{"formula": "ordered In₀.₂₅Ga₀.₇₅Te₀.₂₅Se₀.₇₅", "sg": "P3m1", "case": "under biaxial strain of +1.5% in the (0001) plane", "xc": "GW (G₀W₀@PBE)", "calculated smallest direct gap [eV]": 0.536}
{"formula": "NiPt₂Co", "sg": "P3m1", "xc": "PET-OMat-S (machine-learned potential)", "volume [Å³/atom]": 14}
{"formula": "ordered Sc₀.₆Al₀.₄N", "sg": "R3̄m", "xc": "GGA-PBEsol", "hole mass (harmonic mean over directions) [m_e]": 0.440}
{"formula": "CdCaGeP₂", "sg": "P6₃mc", "case": "uniaxial [112̄0] strain of -2%", "xc": "GGA-PBE", "volume [Å³/atom]": 24}
{"formula": "Fe2Co3Ni3", "sg": "Pmmm", "xc": "GGA-PBEsol", "magnetic moment [μB/atom]": 1.5}
{"formula": "RuTa", "sg": "R3̄m", "xc": "LAK", "calculated band gap [eV]": 0.0}
{"formula": "ordered Mg₀.₅Cd₀.₅CuO₂", "sg": "P4mm", "case": "7.5 GPa", "xc": "rev-vdW-DF2", "density of states within about 0.2 eV of the Fermi level [states/eV per atom]": 0.293}
{"formula": "Zn4S3Se", "sg": "P3m1", "xc": "GGA-PBEsol", "bulk modulus [GPa]": 74}